r2SCAN+rVV10 predicts that cadmium indium tin selenide (CdIn2SnSe4) (space group I-42m, No. 121) has a formation energy of -0.46 eV atom⁻¹. r2SCAN+rVV10 gives potassium bismuth titanium oxide (KBiTi2O6) (space group R3, No. 146) a formation energy of -2.71 eV atom⁻¹. r2SCAN+rVV10 gives KAl(CO3)2 (space group R-3c, No. 167) a formation energy of -2.14 eV atom⁻¹. r2SCAN+U predicts that lutetium manganese iron oxide (Lu2MnFeO6) (space group P21/c, No. 14) has a formation energy of -2.90 eV atom⁻¹. DFT (r2SCAN) gives LaPtIn intermetallic (space group Pnma, No. 62) a formation energy of -1.09 eV atom⁻¹. r2SCAN+U predicts that DyYFe2O6 (space group Pmc21) has a formation energy of -2.89 eV atom⁻¹. r2SCAN+U predicts that Ba3FeSbO7 (space group I4mm) has a formation energy of -2.50 eV atom⁻¹. DFT (r2SCAN) predicts that iron niobium selenide (FeNb3Se6) (space group P6322, No. 182) has a formation energy of -0.93 eV atom⁻¹.